Computed values

crystal; symmetry; theory; result; observed
palmierite-type barium phosphate; -; r2SCAN+rVV10; "mass density 5.31 g cm⁻³; decomposition energy ΔE_d (compound minus competing phases) -163 meV/atom; E_coh 6.03 eV per atom"; density 5.25 g/cm³
MoCo3B2; P6/mmm; r²SCAN; "mass density 8.62 g cm⁻³; decomposition energy ΔE_d (compound minus competing phases) 218 meV/atom; E_coh 5.44 eV per atom; density of states at the Fermi energy 0.68 per eV per atom"; -
cubic NaBa2OsO6; Fm-3m, no. 225; r2SCAN+rVV10; "mass density 6.95 g cm⁻³; decomposition energy ΔE_d (compound minus competing phases) -85 meV/atom; E_coh 5.39 eV per atom; density of states at the Fermi energy 0.37 per eV per atom"; -
orthorhombic K2Ni3As4; Fmmm, no. 69; PBE; "mass density 4.40 g cm⁻³; decomposition energy ΔE_d (compound minus competing phases) 76 meV/atom; E_coh 3.41 eV per atom; density of states at the Fermi energy 0.273 per eV per atom"; -
Lu2Fe14Co3; R-3m; r²SCAN; "mass density 8.58 g cm⁻³; decomposition energy ΔE_d (compound minus competing phases) 45 meV/atom; E_coh 4.71 eV per atom; density of states at the Fermi energy 0.49 per eV per atom"; -
monoclinic V2O3F; Pc, no. 7; PBE+U; mass density 4.39 g cm⁻³; V2O3F (rutile, P42/mnm): density 4.57 g/cm³ (X-ray density, X-ray cell)
RaPbF4; P4/nmm; r2SCAN+rVV10; "mass density 7.96 g cm⁻³; decomposition energy ΔE_d (compound minus competing phases) 6 meV/atom; E_coh 4.73 eV per atom"; -
orthorhombic calcium carbonate; P2_12_12_1, no. 19; PBE; "mass density 2.61 g cm⁻³; decomposition energy ΔE_d (compound minus competing phases) 13 meV/atom; E_coh 6.09 eV per atom"; "CaCO3 (R-3c): cohesive energy 2849.3 kJ/mol (298 K, enthalpy of atomisation at 298.15 K); CaCO3 (hexagonal): density 2.71 g/cm³ (single crystal)"
monoclinic Fe7As; C2/m, no. 12; r²SCAN; "mass density 8.02 g cm⁻³; decomposition energy ΔE_d (compound minus competing phases) -1 meV/atom; E_coh 4.48 eV per atom; density of states at the Fermi energy 0.44 per eV per atom"; -
YAuSi; P-6m2; r²SCAN; "mass density 8.36 g cm⁻³; decomposition energy ΔE_d (compound minus competing phases) 8 meV/atom; E_coh 4.98 eV per atom; density of states at the Fermi energy 0.48 per eV per atom"; -
rhombohedral Al3RhO6; R-3, no. 148; r2SCAN+rVV10; "mass density 5.16 g cm⁻³; decomposition energy ΔE_d (compound minus competing phases) 57 meV/atom; E_coh 6.12 eV per atom"; -
NaB2CN; Pmmn; r²SCAN; "mass density 2.16 g cm⁻³; decomposition energy ΔE_d (compound minus competing phases) 24 meV/atom; E_coh 5.82 eV per atom"; -
orthorhombic MnAlO3(OH); Pmn2_1, no. 31; r2SCAN+U; "mass density 4.36 g cm⁻³; decomposition energy ΔE_d (compound minus competing phases) 19 meV/atom"; -
orthorhombic lithium orthothiostannate; I222, no. 23; r²SCAN; "mass density 2.48 g cm⁻³; E_coh 3.58 eV per atom"; Li4SnS4 (orthorhombic, Pnma): density 2.552 g/cm³ (X-ray density)
monoclinic LuYTaVO8; P2, no. 3; r²SCAN; "mass density 7.41 g cm⁻³; decomposition energy ΔE_d (compound minus competing phases) 53 meV/atom; E_coh 7.01 eV per atom"; -
tetragonal metaboric acid; P4_1, no. 76; r²SCAN; "mass density 2.65 g cm⁻³; E_coh 5.44 eV per atom"; HBO2 (metaborite, cubic, P-43n): density 2.489 g/cm³ (calculated from X-ray cell)